{"formula": "HgZnSe2", "sg": "P3m1, #156", "case": "at 1.5 GPa", "xc": "r2SCAN0", "calculated lowest direct bandgap [eV]": 1.241}